crystal, system, theory, remark, "solute binding energy relative to a substitutional site in bulk Ru, negative if bound [eV]"
Cl at the (11-21)[1-100] symmetric tilt grain boundary in hcp Ru, "substituting for Ru 0.7 Å from the boundary plane, one solute atom per 0.84 nm²", r2SCAN, this method missed its lab check, -1.13